First-principles data

Formula	Functional	Remark	Minimum energy thermochemically required for the reaction at 0 K [eV]
gas-phase dissociative ionization e⁻ + SiEt3Cl → SiEt2Cl + C2H5⁺ + 2 e⁻	B2GP-PLYP-D3(BJ)//ωB97X-D3(BJ)	not checked against measurements	11.80